Compound & Space group & Functional & Result \\
\hline
LiZn$_{2}$V$_{3}$O$_{8}$ & C2/c & HSE06 & theoretical bandgap 2.0 eV \\
Sc6Co2Si & Immm & r2SCAN & interband ε$_{2}$ at 0.5 eV 51; interband ε$_{2}$ at 0.75 eV 49; interband ε$_{2}$ at 1 eV 37; interband ε$_{2}$ at 1.25 eV 30; interband ε$_{2}$ at 1.5 eV 27; interband ε$_{2}$ at 2 eV 22 \\
Ca5MgGa6 & Immm & r2SCAN & R(450 nm) 60 %; R(550 nm) 63 %; R(633 nm) 70 %; R(650 nm) 71 % \\
YFe$_{3}$Ga$_{2}$ & P6/mmm & r2SCAN & Y 4d projected DOS at the Fermi level (states/eV per Y atom) 0.37; Fe 3d projected DOS at the Fermi level (states/eV per Fe atom) 0.69; Ga 4s projected DOS at the Fermi level (states/eV per Ga atom) 0.016; Ga 4p projected DOS at the Fermi level (states/eV per Ga atom) 0.19 \\
HfZn$_{5}$ & Cmmm & r2SCAN & R(450 nm) 48 %; R(550 nm) 51 %; R(633 nm) 58 %; R(650 nm) 59 % \\
Sr$_{2}$Ca$_{2}$SbAsO & I4mm & r2SCAN+rVV10 & modulus of rigidity (G) 39.0 GPa; elastic modulus (E) 94.1 GPa; Poisson coefficient 0.21; density 4.29 g/cm3; incompressibility K 53.4 GPa; A^U 0.17 \\
K$_{2}$MnTe$_{2}$ & Ibam & r2SCAN with spin–orbit coupling & magnetic anisotropy constant K 0.044 MJ/m³; magnetic anisotropy energy (MAE) 0.049 meV per magnetic atom \\
FeCl$_{6}$ & P$\bar{1}$ & r2SCAN+U+rVV10 & ΔH$_{f}$ -0.5 eV per atom \\